Computed values

Task: estimate the MACE-MPA-0 (machine-learned potential) result for AlGaSb2O8 in Cm.
Answer: min. optical phonon freq. at Γ (imag. as negative) 111.8 cm-1

Task: estimate the hybrid DFT (HSE06) result for AgPd2Zn in P4/mmm (P4/mmm symmetry prior to optimization).
Answer: min. optical phonon freq. at Γ (imag. as negative) 109.0 cm-1

Q: What does DFT (LDA) give for ScHfIrCo in F-43m?
A: The min. optical phonon freq. at Γ (imag. as negative) is 133.3 cm-1.

Q: What does SevenNet-l3i5+D3(BJ) (machine-learned potential) give for BaCa2GaO4F in I4/mcm?
A: The min. optical phonon freq. at Γ (imag. as negative) is 89.04 cm-1.

Task: estimate the DFT (PBEsol) result for Zr5Zn2Al in I4/mmm.
Answer: min. optical phonon freq. at Γ (imag. as negative) 108.4 cm-1

Q: What does SevenNet-0 (machine-learned potential) give for CuCdF5 in C2/m?
A: The min. optical phonon freq. at Γ (imag. as negative) is 78.14 cm-1.

Q: What does PET-OMat-S (machine-learned potential) give for SrRhPdO6 in P312?
A: The min. optical phonon freq. at Γ (imag. as negative) is 116.3 cm-1.

Q: What does MACE-MPA-0 (machine-learned potential) give for In5AlP3Sb3 in Amm2?
A: The min. optical phonon freq. at Γ (imag. as negative) is 19.86 cm-1.

Q: What does MACE-MPA-0 (machine-learned potential) give for strontium hafnium selenide in I4/mcm?
A: The min. optical phonon freq. at Γ (imag. as negative) is -50.06 cm-1.

Q: What does PET-MAD-S 1.6 (machine-learned potential) give for MgTl2CdF6 in P4/mmm?
A: The min. optical phonon freq. at Γ (imag. as negative) is 31.99 cm-1.

Q: What does MACE-MPA-0 (machine-learned potential) give for CaCoS2O8 in C2/m?
A: The min. optical phonon freq. at Γ (imag. as negative) is 43.15 cm-1.

Q: What does PET-MAD-S 1.6 (machine-learned potential) give for Zr3NbAl2N2 in P3m1?
A: The min. optical phonon freq. at Γ (imag. as negative) is 78.95 cm-1.